Calculated properties

Within DD-PBE0 + transition-state theory with r2SCAN prefactors, H_i in a-InGaZnO₄ (averaged across samples) (remark: a learned potential made the glass; the activation energy is too high, to judge by measurements) is found to have a log10 of the effective defect diffusivity in cm²/s at 100 °C, Fermi level at the conduction band minimum, including trapping at charge -1 of -19.7, a log10 of the effective defect diffusivity in cm²/s at 200 °C, Fermi level at the conduction band minimum, including trapping at charge -1 of -15.8, a log10 of the effective defect diffusivity in cm²/s at 300 °C, Fermi level at the conduction band minimum, including trapping at charge -1 of -13.3 and a log10 of the effective defect diffusivity in cm²/s at 400 °C, Fermi level at the conduction band minimum, including trapping at charge -1 of -11.5.

Within HSE06 + transition-state theory with r2SCAN prefactors, V_O in amorphous In-Ga-Zn-O (In:Ga:Zn = 1:2:1 at. ratio) (structure 6, 171 atoms per cell) (remark: a learned potential made the glass; not checked against measurements) is found to have a log10 of the effective defect diffusivity in cm²/s at 100 °C, Fermi level at the conduction band minimum, including trapping at charge 0 of -19.2, a log10 of the effective defect diffusivity in cm²/s at 200 °C, Fermi level at the conduction band minimum, including trapping at charge 0 of -15.4, a log10 of the effective defect diffusivity in cm²/s at 300 °C, Fermi level at the conduction band minimum, including trapping at charge 0 of -13.0 and a log10 of the effective defect diffusivity in cm²/s at 400 °C, Fermi level at the conduction band minimum, including trapping at charge 0 of -11.3.

H at an interstitial site in amorphous In-Ga-Zn oxide (In:Ga:Zn = 2:3:1 at. ratio) (averaged across samples) was studied in DD-PBE0 + transition-state theory with r2SCAN prefactors (remark: a learned potential made the glass; the activation energy is too high, to judge by measurements), where its log10 of the effective defect diffusivity in cm²/s at 100 °C, Fermi level at the conduction band minimum, including trapping at charge -1 equals -20.5, its log10 of the effective defect diffusivity in cm²/s at 200 °C, Fermi level at the conduction band minimum, including trapping at charge -1 equals -16.5, its log10 of the effective defect diffusivity in cm²/s at 300 °C, Fermi level at the conduction band minimum, including trapping at charge -1 equals -13.9 and its log10 of the effective defect diffusivity in cm²/s at 400 °C, Fermi level at the conduction band minimum, including trapping at charge -1 equals -12.0.

Within HISS + transition-state theory with r2SCAN prefactors, interstitial H in amorphous In-Ga-Zn oxide (In:Ga:Zn = 1:3:2) (mean over samples) (remark: a learned potential made the glass; the activation energy is too high, to judge by measurements) is found to have a defect diffusivity at 100 °C in charge state +1, as log10(D in cm²/s) of -19.8, a defect diffusivity at 200 °C in charge state +1, as log10(D in cm²/s) of -15.9, a defect diffusivity at 300 °C in charge state +1, as log10(D in cm²/s) of -13.3 and a defect diffusivity at 400 °C in charge state +1, as log10(D in cm²/s) of -11.5.

Within HISS + transition-state theory with r2SCAN prefactors, V_O in amorphous In-Ga-Zn-O (In:Ga:Zn = 5:1:3 at. ratio) (structure 3, 168 atoms per cell) (remark: a learned potential made the glass; not checked against measurements) is found to have a defect diffusivity at 100 °C in charge state +2, as log10(D in cm²/s) of -23.2, a defect diffusivity at 200 °C in charge state +2, as log10(D in cm²/s) of -18.3, a defect diffusivity at 300 °C in charge state +2, as log10(D in cm²/s) of -15.1 and a defect diffusivity at 400 °C in charge state +2, as log10(D in cm²/s) of -12.9.

oxygen vacancy (V_O) in amorphous gallium zinc oxide with Ga:Zn = 1:2 (structure 3, 156 atoms per cell) was studied in DD-PBE0 + transition-state theory with r2SCAN prefactors (remark: a learned potential made the glass; not checked against measurements; corrected for the glass's own relaxation), where its defect diffusivity at 100 °C in charge state +2, as log10(D in cm²/s) equals -18.1, its defect diffusivity at 200 °C in charge state +2, as log10(D in cm²/s) equals -14.5, its defect diffusivity at 300 °C in charge state +2, as log10(D in cm²/s) equals -12.2 and its defect diffusivity at 400 °C in charge state +2, as log10(D in cm²/s) equals -10.7.

Within r2SCAN + transition-state theory, interstitial H in amorphous In-Ga oxide (In:Ga = 1:5) (180-atom sample no. 5) (remark: a learned potential made the glass; the activation energy is too high, to judge by measurements) is found to have a defect diffusivity at 100 °C in charge state +1, as log10(D in cm²/s) of -16.7, a defect diffusivity at 200 °C in charge state +1, as log10(D in cm²/s) of -13.7, a defect diffusivity at 300 °C in charge state +1, as log10(D in cm²/s) of -11.7 and a defect diffusivity at 400 °C in charge state +1, as log10(D in cm²/s) of -10.3.

interstitial H in amorphous Ga-Zn oxide (Ga:Zn = 1:1) (162-atom sample no. 7) was studied in HISS + transition-state theory with r2SCAN prefactors (remark: a learned potential made the glass; the activation energy is too high, to judge by measurements), where its log10 of the effective defect diffusivity in cm²/s at 100 °C, Fermi level at the conduction band minimum, including trapping at charge -1 equals -24.7, its log10 of the effective defect diffusivity in cm²/s at 200 °C, Fermi level at the conduction band minimum, including trapping at charge -1 equals -19.6, its log10 of the effective defect diffusivity in cm²/s at 300 °C, Fermi level at the conduction band minimum, including trapping at charge -1 equals -16.3 and its log10 of the effective defect diffusivity in cm²/s at 400 °C, Fermi level at the conduction band minimum, including trapping at charge -1 equals -13.9.

Within r2SCAN + transition-state theory, interstitial H in amorphous Ga-Zn oxide (Ga:Zn = 5:1) (174-atom sample no. 5) (remark: a learned potential made the glass; the activation energy is too high, to judge by measurements) is found to have a defect diffusivity at 100 °C in charge state +1, as log10(D in cm²/s) of -17.4, a defect diffusivity at 200 °C in charge state +1, as log10(D in cm²/s) of -14.2, a defect diffusivity at 300 °C in charge state +1, as log10(D in cm²/s) of -12.1 and a defect diffusivity at 400 °C in charge state +1, as log10(D in cm²/s) of -10.6.

Within HSE06 + transition-state theory with r2SCAN prefactors, V_O in amorphous In-Ga-Zn-O (In:Ga:Zn = 5:1:6 at. ratio) (structure 1, 162 atoms per cell) (remark: a learned potential made the glass; not checked against measurements; the highest saddle's energy is only estimated) is found to have a defect diffusivity at 100 °C in charge state +2, as log10(D in cm²/s) of -17.3, a defect diffusivity at 200 °C in charge state +2, as log10(D in cm²/s) of -13.9, a defect diffusivity at 300 °C in charge state +2, as log10(D in cm²/s) of -11.7 and a defect diffusivity at 400 °C in charge state +2, as log10(D in cm²/s) of -10.3.

Within DD-PBE0 + transition-state theory with r2SCAN prefactors, amorphous gallium zinc oxide (Ga:Zn = 2:1 in atomic ratio) with interstitial hydrogen (structure 7, 168 atoms per cell) (remark: a learned potential made the glass; the activation energy is too high, to judge by measurements) is found to have a defect diffusivity at 100 °C in charge state +1, as log10(D in cm²/s) of -17.7, a defect diffusivity at 200 °C in charge state +1, as log10(D in cm²/s) of -14.4, a defect diffusivity at 300 °C in charge state +1, as log10(D in cm²/s) of -12.2 and a defect diffusivity at 400 °C in charge state +1, as log10(D in cm²/s) of -10.6.

Within HSE06 (relaxed in HSE06) + transition-state theory with r2SCAN prefactors, amorphous indium gallium oxide (In:Ga = 1:1 in atomic ratio) with interstitial hydrogen (structure 4, 180 atoms per cell) (remark: a learned potential made the glass; the activation energy is too high, to judge by measurements; the highest saddle's energy is only estimated) is found to have a log10 of the effective defect diffusivity in cm²/s at 100 °C, Fermi level at the conduction band minimum, including trapping at charge -1 of -18.5, a log10 of the effective defect diffusivity in cm²/s at 200 °C, Fermi level at the conduction band minimum, including trapping at charge -1 of -14.8, a log10 of the effective defect diffusivity in cm²/s at 300 °C, Fermi level at the conduction band minimum, including trapping at charge -1 of -12.4 and a log10 of the effective defect diffusivity in cm²/s at 400 °C, Fermi level at the conduction band minimum, including trapping at charge -1 of -10.8.

Within DD-PBE0 + transition-state theory with r2SCAN prefactors, oxygen vacancy (V_O) in amorphous indium gallium oxide with In:Ga = 3:1 (structure 1, 180 atoms per cell) (remark: a learned potential made the glass; not checked against measurements) is found to have a defect diffusivity at 100 °C in charge state +2, as log10(D in cm²/s) of -20.0, a defect diffusivity at 200 °C in charge state +2, as log10(D in cm²/s) of -16.3, a defect diffusivity at 300 °C in charge state +2, as log10(D in cm²/s) of -13.8 and a defect diffusivity at 400 °C in charge state +2, as log10(D in cm²/s) of -12.0.

Within HISS + transition-state theory with r2SCAN prefactors, interstitial H in amorphous In-Ga oxide (In:Ga = 1:2) (mean over samples) (remark: a learned potential made the glass; the activation energy is too high, to judge by measurements) is found to have a defect diffusivity at 100 °C in charge state +1, as log10(D in cm²/s) of -21.1, a defect diffusivity at 200 °C in charge state +1, as log10(D in cm²/s) of -16.9, a defect diffusivity at 300 °C in charge state +1, as log10(D in cm²/s) of -14.1 and a defect diffusivity at 400 °C in charge state +1, as log10(D in cm²/s) of -12.2.

Within DD-PBE0 + transition-state theory with r2SCAN prefactors, oxygen vacancy (V_O) in amorphous indium zinc oxide with In:Zn = 1:3 (structure 1, 153 atoms per cell) (remark: a learned potential made the glass; not checked against measurements) is found to have a log10 of the effective defect diffusivity in cm²/s at 100 °C, Fermi level at the conduction band minimum, including trapping at charge 0 of -15.1, a log10 of the effective defect diffusivity in cm²/s at 200 °C, Fermi level at the conduction band minimum, including trapping at charge 0 of -11.8, a log10 of the effective defect diffusivity in cm²/s at 300 °C, Fermi level at the conduction band minimum, including trapping at charge 0 of -9.8 and a log10 of the effective defect diffusivity in cm²/s at 400 °C, Fermi level at the conduction band minimum, including trapping at charge 0 of -8.5.

V_O in amorphous In-Ga-Zn-O (In:Ga:Zn = 10:1:1 at. ratio) (structure 2, 177 atoms per cell) was studied in r2SCAN + transition-state theory (remark: a learned potential made the glass; not checked against measurements), where its defect diffusivity at 100 °C in charge state +2, as log10(D in cm²/s) equals -18.5, its defect diffusivity at 200 °C in charge state +2, as log10(D in cm²/s) equals -15.1, its defect diffusivity at 300 °C in charge state +2, as log10(D in cm²/s) equals -12.8 and its defect diffusivity at 400 °C in charge state +2, as log10(D in cm²/s) equals -11.3.

V_O in amorphous In-Ga-Zn-O (In:Ga:Zn = 2:1:2 at. ratio) (structure 5, 161 atoms per cell) was studied in HSE06 (relaxed in HSE06) + transition-state theory with r2SCAN prefactors (remark: a learned potential made the glass; not checked against measurements; corrected for the glass's own relaxation), where its log10 of the effective defect diffusivity in cm²/s at 100 °C, Fermi level at the conduction band minimum, including trapping at charge 0 equals -21.9, its log10 of the effective defect diffusivity in cm²/s at 200 °C, Fermi level at the conduction band minimum, including trapping at charge 0 equals -17.9, its log10 of the effective defect diffusivity in cm²/s at 300 °C, Fermi level at the conduction band minimum, including trapping at charge 0 equals -15.3 and its log10 of the effective defect diffusivity in cm²/s at 400 °C, Fermi level at the conduction band minimum, including trapping at charge 0 equals -13.4.

Within HSE06 (relaxed in HSE06) + transition-state theory with r2SCAN prefactors, V_O in a-Ga₂O₃ (structure 2, 180 atoms per cell) (remark: a learned potential made the glass; not checked against measurements) is found to have a log10 of the effective defect diffusivity in cm²/s at 100 °C, Fermi level at the conduction band minimum, including trapping at charge 0 of -34.3, a log10 of the effective defect diffusivity in cm²/s at 200 °C, Fermi level at the conduction band minimum, including trapping at charge 0 of -27.2, a log10 of the effective defect diffusivity in cm²/s at 300 °C, Fermi level at the conduction band minimum, including trapping at charge 0 of -22.6 and a log10 of the effective defect diffusivity in cm²/s at 400 °C, Fermi level at the conduction band minimum, including trapping at charge 0 of -19.3.

Within HSE06 (relaxed in HSE06) + transition-state theory with r2SCAN prefactors, V_O in amorphous In-Ga-Zn-O (In:Ga:Zn = 4:1:1 at. ratio) (structure 1, 174 atoms per cell) (remark: a learned potential made the glass; not checked against measurements) is found to have a defect diffusivity at 100 °C in charge state +2, as log10(D in cm²/s) of -18.5, a defect diffusivity at 200 °C in charge state +2, as log10(D in cm²/s) of -14.9, a defect diffusivity at 300 °C in charge state +2, as log10(D in cm²/s) of -12.6 and a defect diffusivity at 400 °C in charge state +2, as log10(D in cm²/s) of -11.0.

V_O in amorphous In-Ga-Zn-O (In:Ga:Zn = 1:1:2 at. ratio) (structure 5, 162 atoms per cell) was studied in HSE06 + transition-state theory with r2SCAN prefactors (remark: a learned potential made the glass; not checked against measurements), where its defect diffusivity at 100 °C in charge state +2, as log10(D in cm²/s) equals -18.4, its defect diffusivity at 200 °C in charge state +2, as log10(D in cm²/s) equals -14.9, its defect diffusivity at 300 °C in charge state +2, as log10(D in cm²/s) equals -12.6 and its defect diffusivity at 400 °C in charge state +2, as log10(D in cm²/s) equals -11.0.

Within r2SCAN + transition-state theory, H at an interstitial site in amorphous In-Ga-Zn oxide (In:Ga:Zn = 2:2:1 at. ratio) (structure 4, 168 atoms per cell) (remark: a learned potential made the glass; the activation energy is too high, to judge by measurements) is found to have a log10 of the effective defect diffusivity in cm²/s at 100 °C, Fermi level at the conduction band minimum, including trapping at charge -1 of -18.9, a log10 of the effective defect diffusivity in cm²/s at 200 °C, Fermi level at the conduction band minimum, including trapping at charge -1 of -15.4, a log10 of the effective defect diffusivity in cm²/s at 300 °C, Fermi level at the conduction band minimum, including trapping at charge -1 of -13.1 and a log10 of the effective defect diffusivity in cm²/s at 400 °C, Fermi level at the conduction band minimum, including trapping at charge -1 of -11.6.

H at an interstitial site in amorphous In-Ga-Zn oxide (In:Ga:Zn = 1:3:6 at. ratio) (structure 5, 154 atoms per cell) was studied in HSE06 + transition-state theory with r2SCAN prefactors (remark: a learned potential made the glass; the activation energy is too high, to judge by measurements), where its defect diffusivity at 100 °C in charge state +1, as log10(D in cm²/s) equals -17.3, its defect diffusivity at 200 °C in charge state +1, as log10(D in cm²/s) equals -14.2, its defect diffusivity at 300 °C in charge state +1, as log10(D in cm²/s) equals -12.1 and its defect diffusivity at 400 °C in charge state +1, as log10(D in cm²/s) equals -10.6.

Within HSE06 (relaxed in HSE06) + transition-state theory with r2SCAN prefactors, interstitial H in amorphous In-Ga oxide (In:Ga = 2:1) (180-atom sample no. 1) (remark: a learned potential made the glass; the activation energy is too high, to judge by measurements) is found to have a defect diffusivity at 100 °C in charge state +1, as log10(D in cm²/s) of -18.1, a defect diffusivity at 200 °C in charge state +1, as log10(D in cm²/s) of -14.7, a defect diffusivity at 300 °C in charge state +1, as log10(D in cm²/s) of -12.4 and a defect diffusivity at 400 °C in charge state +1, as log10(D in cm²/s) of -10.8.

interstitial H in amorphous In-Ga-Zn oxide (In:Ga:Zn = 1:4:1) (174-atom sample no. 1) was studied in HSE06 (relaxed in HSE06) + transition-state theory with r2SCAN prefactors (remark: a learned potential made the glass; the activation energy is too high, to judge by measurements), where its log10 of the effective defect diffusivity in cm²/s at 100 °C, Fermi level at the conduction band minimum, including trapping at charge -1 equals -17.4, its log10 of the effective defect diffusivity in cm²/s at 200 °C, Fermi level at the conduction band minimum, including trapping at charge -1 equals -14.1, its log10 of the effective defect diffusivity in cm²/s at 300 °C, Fermi level at the conduction band minimum, including trapping at charge -1 equals -11.9 and its log10 of the effective defect diffusivity in cm²/s at 400 °C, Fermi level at the conduction band minimum, including trapping at charge -1 equals -10.5.